Formula & Symmetry & System & Functional & Remark & Result \\
\hline
AgAuS$_{2}$ & C2/m, No. 12 & - & HSE06 hybrid DFT & - & calculated energy gap 0.59 eV \\
cubic AlSb & - & +1.5% shear deformation between [110] and [001] & DFT (PBEsol) & - & lowest q = 0 optical phonon frequency ν$_{opt}$ (minus sign if imaginary) 310.9 cm^-1 \\
Mg2Y2AgAu3 & I4mm & - & HSE06 hybrid DFT & - & compression modulus 74 GPa \\
Ti$_{5}$Cu & Cmmm, No. 65 & - & r2SCAN meta-GGA & - & density 5.137 g cm⁻³; mean nearest-neighbour distance 2.665 Å; lattice parameter a 4.534 Å; cell parameter along the b axis 14.34 Å; c-axis lattice parameter 3.011 Å; Cu-site bond length averaged over the 8 nearest neighbours 2.646 Å \\
TiAuNiAl & F$\bar{4}$3m, No. 216 & - & DFT (PBEsol) & - & second-order elastic constant C$_{44}$ 63.12 GPa; ħω_p (directional average) 4.357 eV; orientation-averaged ρλ product 11.13 10⁻¹⁶ Ω m²; Poisson's ratio from the Hill-averaged bulk and shear moduli 0.427 \\
NiAu & P4/nmm, No. 129 & at a pressure of 8 GPa & r2SCAN meta-GGA & - & electronic density of states near the Fermi level (within about 0.2 eV) 0.704 states/eV per atom; average v$_{F}$ 3.354 10⁵ m/s; spin polarisation in the vicinity of the Fermi level -61.18 %; largest local magnetic moment (spin contribution) 0.659 μB \\
ZnHOF & R3m, No. 160 & initial space group Cm & DFT (PBEsol) & doubtful: two programs disagree under PBEsol & signed birefringence (n$_{ε}$ − n$_{ω}$) -0.069 \\
VBiO$_{5}$ & C2/c, No. 15 & - & PET-OMat-S (machine-learned potential) & - & atomic volume 16.6 Å^3/atom \\